Simulation summary

Within r²SCAN, the (110) surface of PtVO4 (space group I41md) (ending in 2 O over PtV) is found to have a surface energy of 1.04 J/m2.
tetragonal B4Co4La(130) surface (space group P42/n, #86) (B-terminated, with CoB beneath) was studied in r²SCAN, where its surface energy equals 1.82 J/m2.
triclinic O5PSnV(010) surface (space group P-1, #2) (terminated by a half-occupied layer of O, with V beneath) was studied in r²SCAN+U, where its surface energy equals 0.79 J/m2.
Within r²SCAN, orthorhombic Ca2HfS4(010) surface (space group Cmmm, #65) (terminated by a half-occupied layer of HfS2, with S beneath) is found to have a surface energy of 0.53 J/m2.
Within r²SCAN, tetragonal GaO(001) surface (space group P41212, #92) (Ga-terminated, with O beneath) is found to have a surface energy of 1.13 J/m2.
Within r²SCAN+rVV10, monoclinic Ca6SeTe5(10-1) surface (space group C2/m, #12) (Ca-terminated, with Ca4Te5Se beneath) is found to have a surface energy of 0.47 J/m2.
Within r²SCAN, tetragonal BFe(101) surface (space group I41/amd, #141) (Fe-terminated, with B and Fe beneath) is found to have a surface energy of 2.97 J/m2.
Within r²SCAN, monoclinic Cr2NiSe4(20-1) surface (space group C2/m, #12) (Se-terminated, with Cr beneath) is found to have a surface energy of 0.45 J/m2.
Within r²SCAN, β-NV2(10-10) surface (space group P-31m, #162) (terminated by a half-occupied layer of NV2, with NV2 beneath) is found to have a surface energy of 3.02 J/m2.
Within r²SCAN, tetragonal BaCu4FeLa4O13(100) surface (space group P4/m, #83) (terminated by a half-occupied layer of Ba, with CuO beneath) is found to have a surface energy of 1.09 J/m2.
tetragonal AgIn5La(100) surface (space group P4/mmm, #123) (terminated by a half-occupied layer of In, with LaAgIn2 beneath) was studied in r²SCAN, where its surface energy equals 0.68 J/m2.
Within r²SCAN, cubic OTiZr3(110) surface (space group Pm-3m, #221) (terminated by a half-occupied layer of Zr, with ZrTiO beneath) is found to have a surface energy of 2.04 J/m2.
orthorhombic Al8CaNi2(100) surface (space group Pbam, #55) (Al-terminated, with CaNiAl3 beneath) was studied in r²SCAN, where its surface energy equals 1.16 J/m2.
Within r²SCAN, the (100) surface of LiBeAs (space group P4/nmm) (ending in half a plane of LiBeAs over LiBeAs) is found to have a surface energy of 0.69 J/m2.
Within r²SCAN, the (001) surface of La2W2O9 (space group P-1) (ending in O over O and O) is found to have a surface energy of 0.63 J/m2.
The (010) surface of Sr2VO(PO4)2 (space group Cc) (ending in 2 O over Sr and P) was studied in r²SCAN+U, where its surface energy equals 0.97 J/m2.
monoclinic Ge3Mg2O8(111) surface (space group C2/m, #12) (O-terminated, with GeO beneath) was studied in r²SCAN, where its surface energy equals 1.03 J/m2.
Within r²SCAN+rVV10, hexagonal AgCaSb(10-10) surface (space group P63mc, #186) (AgSb-terminated, with 2 Ca beneath) is found to have a surface energy of 1.15 J/m2.
Within r²SCAN, tetragonal CuInO3SSr2(101) surface (space group P4/nmm, #129) (O-terminated, with In beneath) is found to have a surface energy of 0.72 J/m2.
tetragonal FMnSbSr(100) surface (space group P4/nmm, #129) (FMnSbSr-terminated, with FMnSbSr beneath) was studied in r²SCAN, where its surface energy equals 0.80 J/m2.
Within r²SCAN, the (116) surface of LaMgSi2 (space group I41/amd) (ending in Si over Si and La) is found to have a surface energy of 0.96 J/m2.
Within r²SCAN, the (111) surface of Co2NbSn (space group Fm-3m) (ending in half a plane of Sn over Co) is found to have a surface energy of 2.02 J/m2.
Within r²SCAN+rVV10, monoclinic Ba2P3Pd(001) surface (space group P21/c, #14) (Ba-terminated, with 2 P beneath) is found to have a surface energy of 0.64 J/m2.
tetragonal Al2GeHf(101) surface (space group I4/mmm, #139) (terminated by a half-occupied layer of Ge, with Al beneath) was studied in r²SCAN, where its surface energy equals 1.34 J/m2.